1. FrNa<sub>2</sub>AsS<sub>4</sub> [I-42m, No. 121]: PET-MAD-S 1.6 (machine-learned potential) cell volume per atom 29.5 A^3/atom